First-principles data

PET-OMat-S (machine-learned potential) predicts that CoGePtSi [P2_1] has a Hill shear modulus of 48.51 GPa and a Hill Young's modulus EH of 132.3 GPa.
r2SCAN meta-GGA gives Au2Sr [P6/mmm] (biaxial ε∥ = -1%, (0001) plane) a D(E) averaged from about 0.2 eV below to about 0.2 eV above EF of 0.311 states/eV per atom, an average Fermi velocity of 8.350 10⁵ m/s, an elastic strain energy of 2.747 meV/atom and a mean biaxial stress (tension positive) of -1.649 GPa.
r2SCAN+SOC predicts that Ge7Pb [Pmm2] has a D(E) averaged from about 0.2 eV below to about 0.2 eV above EF of 0.064 states/eV per atom.
r2SCAN meta-GGA gives AlGaP2 [P4/mmm] a D(E) averaged from about 0.2 eV below to about 0.2 eV above EF of 0.462 states/eV per atom and an average Fermi velocity of 5.787 10⁵ m/s.
DFT-LDA gives hexagonal divanadium nitride a mean atomic volume of 10.0 Å^3/atom.
GGA-PBE gives BaO6PbRuSr [I-4] a calculated density of 6.955 g/cm³, an average nearest-neighbour interatomic distance of 2.146 Å, a lattice constant a of 5.871 Å, a c lattice constant of 8.715 Å and a mean distance d_avg of the 6 nearest atoms from the Pb site of 2.354 Å.
HSEsol predicts that S5Ta2 [Pmmn] has a calculated electronic band gap of 1.86 eV.
GGA-PBEsol predicts that H3MgSn [Cmcm] (under an applied pressure of 8 GPa) has a lattice constant a of 3.707 Å, a length of lattice vector b of 11.89 Å, a c lattice constant of 4.686 Å, a calculated density of 4.697 g/cm³, an average nearest-neighbour interatomic distance of 1.963 Å and a minimum first-shell coordination distance d_min of Sn of 2.159 Å.
HSE06@PBE predicts that GaInSTe [Pm] has a calculated direct band gap of 1.608 eV.
GGA-PBEsol gives Sb2Sn3 [Pn-3m] (biaxial ε∥ = +1%, (001) plane) an elastic strain energy of 0.220 meV/atom and a mean biaxial stress (tension positive) of 0.164 GPa.
GGA-PBE gives HfZrS4 [Pc] (on the lattice of HfTiS4) a calculated direct band gap of 0.971 eV.
PET-OMat-S (machine-learned potential) gives AlGaPSb [Pmm2] a lowest zone-center optical phonon frequency (negative if imaginary) of 75.35 cm-1.
MACE-MPA-0 (machine-learned potential) predicts that Ca3GeSe4 [Pmmm] has a Hill shear modulus of 31.78 GPa, a Hill Young's modulus EH of 78.74 GPa, a Poisson's ratio νH in the Hill approximation of 0.239, a polycrystalline longitudinal sound velocity of 4.761 km s⁻¹, a polycrystalline shear wave velocity of 2.788 km s⁻¹ and a Debye temperature from elastic constants of 311.4 K.
GGA-PBE gives Ta2O5 [Pmm2] (+1% biaxial strain in the (001) plane) a longest center-to-vertex distance in the O coordination polyhedron of 2.143 Å and a strain perpendicular to the (001) plane of -0.578 %.
SevenNet-0 (machine-learned potential) predicts that S3SbTl3 [R3m] ([11-20] axis strained uniaxially by +2.25%) has an elastic strain energy of 0.167 meV/atom and a σ (uniaxial, tension positive) of 0.094 GPa.
RPBE gives Hf2O10Ti3 [R-3m] a mean atomic volume of 10.3 Å^3/atom.